Computed values

| compound | system | method | shortest bond from adsorbate F to surface Ti [Å] | maximum change in C–F bond length upon adsorption [Å] | largest change in C-C bond length on adsorption [Å] |
|---|---|---|---|---|---|
| hexafluorobutadiene adsorbed on chlorinated rutile TiO2(110), with 2.6 terminal Cl and 2.6 bridging Cl per nm² | coverage 0.87 per nm², intact | r2SCAN+rVV10 | 2.29 | 0.038 | -0.019 |